{"compound": "amorphous In-Ga-Zn oxide (In:Ga:Zn = 1:3:6)", "system": "O atom (neighbours Ga at 1.85 Å (which has 4 O), Zn at 1.97 Å (3 O), Zn at 2.04 Å (5 O), Zn at 2.21 Å (4 O); 2.92 Å from the defect) at an O vacancy (charge 0; the missing O was bonded to 1 Ga and 3 Zn; nearest metals Ga at 1.6 Å, Zn at 1.6 Å, Zn at 2.1 Å, Zn at 2.4 Å and Ga at 3.4 Å)", "method": "LAK with a full core hole on r2SCAN geometries", "remark": "such values missed their lab check; a learned potential made the glass", "shift of the onset of the O K-edge absorption (relative to the same atom without the defect) [eV]": -0.08, "shift of the centroid of the O K-edge absorption (relative to the same atom without the defect) [eV]": 0.20}
{"compound": "wurtzite AlN with Ga on 12.5% of the cation sites and Lu on 12.5% of the cation sites", "system": "stress-free, one quasi-random Al36Ga6Lu6N48 cell, lowest unconstrained path found for polarization reversal in 48 formula units", "method": "DFT-LDA", "remark": "not checked against measurements", "switching barrier [meV per formula unit]": 82.3}
{"compound": "HfZrO4", "space_group": "Pc", "system": "Ga on Hf's site next to a vacancy of O, on the O site with 2 Hf + 1 Zr neighbours at a mean 2.11 Å, net spin 0 μB at charge +1 and 1 μB at charge 0, in a metastable form at charge +1", "method": "HSE", "remark": "one charge is never the lowest (negative U); such values missed their lab check", "relaxation energy (charge +1, from the geometry of charge 0) [eV]": 1.46, "Huang Rhys factor (charge +1, from the geometry of charge 0)": 46, "effective phonon energy (charge +1, along the +1/0 configuration coordinate) [meV]": 28, "relaxation energy (charge 0, from the geometry of charge +1) [eV]": 1.16, "Huang Rhys factor (charge 0, from the geometry of charge +1)": 39, "effective phonon energy (charge 0, along the +1/0 configuration coordinate) [meV]": 25}
{"compound": "α-cristobalite SiO2(101) with 4.9 single silanols per nm²", "system": "surface O atom (bonded to Si, and to Sb of the adsorbate; 0.4 Å below the adsorbate-free surface's top heavy atom) beside the adsorbed product of the step O-SbCl2* + Sb(SiMe3)3 → O-SbCl(Sb(SiMe3)2)* + SiMe3Cl (earlier: SbCl3 binds at O-H and loses Cl as HCl), coverage 0.61 per nm²", "method": "r2SCAN on r2SCAN+rVV10 geometries", "remark": "the product may have lower forms; less sure, as electrons probably drifted into a level that the hole pulls down", "Bader charge of O (with the core hole, counting its charge) [e]": -0.87}
{"compound": "NbAs", "space_group": "I4₁md", "system": "suspended (100)-oriented film, 0.69 nm in thickness,, number of atomic layers: 4, T: 300 K, transport axis: [001]", "method": "r²SCAN", "remark": "not checked against measurements; magnetic here, unlike the bulk, perhaps spuriously; functionals differ widely on its moments; another spin state competes", "ballistic conductance per width (Fermi level shifted by -0.2 eV) [G₀/nm]": 1.42, "ballistic conductance per width (Fermi level shifted by -0.1 eV) [G₀/nm]": 1.40, "ballistic conductance per width (Fermi level shifted by +0.1 eV) [G₀/nm]": 2.08, "ballistic conductance per width (Fermi level shifted by +0.2 eV) [G₀/nm]": 2.37}
{"compound": "C", "space_group": "Fd-3m", "system": "Pd on C's site, net spin 3 μB at charge -1 and 2 μB at charge -2", "method": "HISS", "remark": "this method missed its lab check", "transition level above valence band (-1/-2) [eV]": 5.60, "transition level below conduction band (-1/-2) [eV]": 0.42}
{"compound": "biaxially strained (+1.5%) clean Si(001)-(2×1)", "system": "reaction Pb (adatom) + Si (top layer) → Pb (top layer) + Si (adatom) (an adatom's exchange into the top layer), 2.44 nm² slab cell", "method": "r2SCAN+rVV10", "remark": "a bare dimer is flat rather than buckled in some state; on this stretched face a flat dimer may be lower", "zero-point correction to the reaction energy [eV]": -0.01}
{"compound": "bixbyite In2O3", "system": "erbium at the indium position, In site with C2 symmetry, charge state +2", "method": "r²SCAN", "distance from Er to O (the 2 nearest O) [Å]": 2.18, "stretching force constant between Er and O (the 2 nearest O) [eV/Å²]": 7.3, "distance from Er to O (the 3rd to 4th nearest O) [Å]": 2.19, "stretching force constant between Er and O (the 3rd to 4th nearest O) [eV/Å²]": 5.8, "distance from Er to O (the 5th to 6th nearest O) [Å]": 2.20, "stretching force constant between Er and O (the 5th to 6th nearest O) [eV/Å²]": 7.3}
{"compound": "the gas-phase dissociative ionization e⁻ + WO2(NEt2)2 → WO2(NEt2)⁺ (rearranged) + NEt2 + 2 e⁻", "method": "B2GP-PLYP-D3(BJ)//ωB97X-D3(BJ)", "remark": "not checked against measurements", "thermochemical threshold energy at 0 K [eV]": 11.72}
{"compound": "amorphous In-Zn oxide (In:Zn = 2:1)", "system": "Zn atom (bonded to 5 O; 2.85 Å from the defect) at interstitial H (charge -1; as H on metal; nearest metals Zn at 1.9 Å, In at 2.0 Å, Zn at 2.1 Å, Zn at 2.8 Å and In at 3.3 Å)", "method": "r²SCAN", "remark": "not checked against measurements; a learned potential made the glass; usually not the lowest form at this charge; without the cell's charged background, about 0.2 eV higher per unit of positive charge; with the core hole its sign may differ", "initial-state Zn 1s binding-energy shift (relative to its element's mean in the defect-free film) [eV]": -0.04, "initial-state Zn 1s binding-energy shift (relative to the same atom without the defect) [eV]": -0.05}
{"compound": "clausthalite (PbSe)", "system": "Zn_Pb center, μ_i = μ_i(pure element) for every species", "method": "r2SCAN+rVV10 with HSE06 band edges", "remark": "not checked against measurements", "formation energy with Fermi level in mid gap [eV]": 0.64, "most stable charge with Fermi level in mid gap [e]": 0.00}
{"compound": "O-modified Ge(100) (1.6 O atoms/nm² added to the clean p(2×2) buckled-dimer surface)", "system": "recoil ejection of GeO from the surface, recoil of 6.565 eV along the outward normal given to the entire GeO group with the ligands it shares with neighbours, 3 Ge–Ge, 1 Ge–O and 1 O–Ge surface bonds, Ge 0.82 Å beneath the top atom, cell area 1.28 nm², 0 K, one trajectory", "method": "r2SCAN molecular dynamics", "rise of the GeO (at 180.13 fs) [Å]": 3.50, "rise of the GeO (at 237.76 fs) [Å]": 4.00}
{"compound": "polar Pca2_1 Hf₀.₅Zr₀.₅O₂(001) slab between the Ti faces of two TiN(111) electrodes shorted together", "system": "8 cation planes thick, ordered alloy, rock-salt TiN strained to fit the film, single domain, polarization counted from cubic fluorite, with Sn in place of all the outermost cations at its top interface, polarized away from the top interface, at the interface that the polarization points toward", "method": "r2SCAN+rVV10", "remark": "not checked against measurements; an interface reacted; the film became distorted at an interface; the film reconstructed here", "areal density of contacts from the film's Zr to the electrode's Ti [per nm²]": 12.6, "shortest length of contacts from the film's Zr to the electrode's Ti [Å]": 2.94, "mean length of contacts from the film's Zr to the electrode's Ti [Å]": 3.34}
{"compound": "amorphous In-Ga-Zn-O (In:Ga:Zn = 2:3:1)", "system": "In atom (bonded to 6 O; to 5 O without the defect; 2.61 Å from the defect) at interstitial H (charge -1; as a hydroxyl; nearest metals Ga at 2.3 Å, Zn at 2.5 Å, In at 2.6 Å, Ga at 3.1 Å and In at 3.1 Å)", "method": "r²SCAN", "remark": "such values missed their lab check, which had only other elements; a learned potential made the glass; metals trap two of the electrons, and in HSE06 such forms are almost never as stable as charge +1; includes a lasting rearrangement of the glass", "quadrupole coupling C_Q of ¹¹⁵In [MHz]": -315, "field-gradient asymmetry η": 0.64}
{"compound": "aqueous conversion of [Cd(C5H7O2)(OH)(H2O)2] (distorted trigonal bipyramidal, singlet, ligand bound by 2 carbonyl O) to [Cd(C5H7O2)(OH)] (trigonal planar, singlet, ligand bound by 2 carbonyl O)", "system": "balanced by liquid water; ligand, in any protonation state: acetylacetonate", "method": "PBE0-D3(BJ)/SMD//B3LYP-D4 with no outer waters", "remark": "not checked against measurements", "standard Gibbs energy change at 25 °C [kJ/mol]": 7.9}
{"compound": "iodine transfer from adsorbed SiICH₃ to the Si-terminated HfSi(210) surface (b < c < a setting) to form adsorbed SiCH₃", "method": "harmonic transition-state theory on optB88-vdW//rev-vdW-DF2", "remark": "the same calculation in rev-vdW-DF2 missed its lab check on barriers", "log10 of the forward rate constant in s⁻¹ (200 °C)": 10.7, "log10 of the forward rate constant in s⁻¹ (300 °C)": 11.0, "log10 of the forward rate constant in s⁻¹ (400 °C)": 11.3, "log10 of the backward rate constant in s⁻¹ (300 °C, per site at unit coverages)": 11.9}
{"compound": "a-Ga-Zn-O (cation ratio Ga:Zn = 1:1)", "system": "Ga atom (neighbours O at 1.84, 1.86 and 1.96 Å; H at 1.55 Å; nearest metal Ga at 3.12 Å; 1.55 Å from the defect) at an O vacancy holding one H (charge 0; as H on metal; the missing O was bonded to 2 Ga and 1 Zn; nearest metals Ga at 1.8 Å, Ga at 1.8 Å, Ga at 3.5 Å, Zn at 3.6 Å and Zn at 3.6 Å)", "method": "LAK on r2SCAN geometries", "remark": "not checked against measurements; a learned potential made the glass; the isotropic part lacks core polarization; this form is never the stable one in HSE06", "isotropic ⁶⁹Ga hyperfine coupling [MHz]": 159, "principal ⁶⁹Ga hyperfine value (smallest in size) [MHz]": 141, "principal ⁶⁹Ga hyperfine value (middle in size) [MHz]": 145, "principal ⁶⁹Ga hyperfine value (largest in size) [MHz]": 191}
{"compound": "dissociation SiH₂Cl₂* → SiHCl₂* + H* on the mixed Ru/Si-terminated RuSi(110) surface (CsCl structure) precovered with 16.5 Ru atoms per nm²", "system": "simulation cell of 0.97 nm² in the surface plane", "method": "harmonic transition-state theory on RPBE//rev-vdW-DF2", "remark": "the program warned about an electronic state; an adsorbed state may be short-lived; it may split as it lands; the surface itself rearranges; no saddle was found on the path; further bonds break past the saddle; the reactant is unbound in this method, so this means little", "log10 of the forward rate constant in s⁻¹ (200 °C)": 13.0, "log10 of the forward rate constant in s⁻¹ (300 °C)": 13.1, "log10 of the forward rate constant in s⁻¹ (400 °C)": 13.1}
{"compound": "fluorinated (1̄11)-oriented surface of monoclinic-phase HfO₂ with fluorine at 18.3 atoms per square nanometre", "system": "recoil ejection of HfF from the surface, collective outward-normal kick to HfF including bridging ligands, 3 Hf-O, 3 Hf-F and 1 F-Hf surface bonds, Hf 2.23 Å below the highest atom, 1.31 nm² cell, 0 K", "method": "r2SCAN molecular dynamics", "remark": "not checked against measurements", "outward kinetic energy left to the HfF2O once it has escaped (estimated after a recoil of 22.28 eV) [eV]": 3.46, "outward kinetic energy left to the HfF2O once it has escaped (estimated after a recoil of 27.3 eV) [eV]": 9.68}
{"compound": "β-Si₃N₄ (0001) surface with OH and NH densities of 6.0 and 6.0 nm⁻², respectively", "system": "reaction O-H* + ZnEt2 → O-ZnEt* + C2H6 (first ligand exchange), 1.50 nm² slab cell", "method": "ωB97M-V//r2SCAN+rVV10", "remark": "r2SCAN+rVV10 missed its lab check on barriers", "activation barrier (from the adsorbed state) [eV]": 0.98, "transition-state energy (relative to the separated reactants) [eV]": 0.31, "reverse barrier (from the adsorbed products) [eV]": 1.91, "overall barrier (largest rise from any state to a later one, desorption included) [eV]": 0.98}
{"compound": "C-type Y₂O₃", "system": "Ge_Y–Hf_Y center, -2 charge state, at the Y site coordinated by 6 O (2.28 Å) and the one coordinated by 6 O (2.25–2.33 Å)", "method": "r²SCAN", "Bader charge of O (one atom 1.5 Å from the defect's centre) [e]": -1.37, "Bader charge of O (one atom 1.9 Å from the defect's centre) [e]": -1.41, "Bader charge of O (mean over 3 atoms 2.9 Å from the defect's centre) [e]": -1.44, "Bader charge of Y (mean over 2 atoms 2.9 Å from the defect's centre) [e]": 2.21, "Bader charge of Y (one atom 3.2 Å from the defect's centre) [e]": 2.15, "Bader charge of O (one atom 3.4 Å from the defect's centre) [e]": -1.44}
{"compound": "TaN", "space_group": "Fm3̄m", "system": "suspended (110)-oriented film, 0.78 nm in thickness,, number of atomic layers: 5, T: 300 K, transport axis: [11̄0]", "method": "r²SCAN", "remark": "not checked against measurements; magnetic here, unlike the bulk, perhaps spuriously", "ballistic conductance per width [G₀/nm]": 6.20, "ballistic conductance per cross-sectional area [×10¹⁵ S/m²]": 0.618, "ratio to the bulk's ballistic conductance per area": 0.375, "ratio to the bulk's conductivity (at the same constant relaxation time)": 0.181, "share of the ballistic conductance in the majority spin channel [%]": 47}
{"compound": "interstitial O₂ molecule in a-GaZnO with Ga:Zn = 2:1", "method": "HSE", "remark": "a learned potential made the glass; not checked against measurements, and a related check on crystals missed", "standard deviation over sites beside voids of the transition level (0/-2) [eV]": 0.32, "standard deviation over sites beside voids of the transition level (0/-1) [eV]": 0.46, "standard deviation over sites beside voids of the transition level (-1/-2) [eV]": 0.32}
{"compound": "amorphous In-Ga-Zn-O (In:Ga:Zn = 3:1:2)", "system": "Zn atom (bonded to 4 O; 2.29 Å from the defect) at interstitial H (charge -1; as H on metal; nearest metals In at 1.9 Å, In at 2.0 Å, Zn at 2.3 Å, Zn at 2.8 Å and In at 3.2 Å)", "method": "r²SCAN", "remark": "such values missed their lab check; a learned potential made the glass; usually not the lowest form at this charge", "quadrupole coupling C_Q of ⁶⁷Zn [MHz]": 17.2, "field-gradient asymmetry η": 0.68}